First-principles data

r²SCAN run on Cd2Hg2ZnS5 in Cm finished: E_f = -0.58 eV per atom
DFT-LDA run on Mg3RhPt2 in P-3m1 (remark: doubtful: it includes the strain energy of another functional's geometry) finished: E_f = -0.75 eV per atom
r2SCAN+rVV10 run on Sc3TiN4 in Pm-3m (remark: doubtful: it includes the strain energy of another functional's geometry) finished: E_f = -2.21 eV per atom
r²SCAN run on Ti2V3Al in Amm2 finished: E_f = -0.11 eV per atom
PET-OMAD-S (machine-learned potential) run on TaNb2Si5Ge in P1 finished: E_f = -0.59 eV per atom
GGA-PBEsol run on CsKAl2Te4 in C2 finished: E_f = -0.76 eV per atom
GGA-PBEsol run on Sr2GeAsSb in P-1 (remark: doubtful: it relaxed to a cell whose proportions differ from the given one's by over 8%) finished: E_f = -0.76 eV per atom
rVV10 run on Mn2NiO8 in P-3 finished: E_f = -1.29 eV per atom
r2SCAN+D3(BJ) run on CsAgO in I4/mmm finished: E_f = -0.87 eV per atom
r²SCAN run on LaHfSbO6 in P312 finished: E_f = -3.05 eV per atom
GGA-PBEsol run on Ti2NbMoC4 in R-3m finished: E_f = -0.67 eV per atom
HSE run on Ba2ZnO3 in C2/c (remark: doubtful: it includes the strain energy of another functional's geometry) finished: E_f = -2.32 eV per atom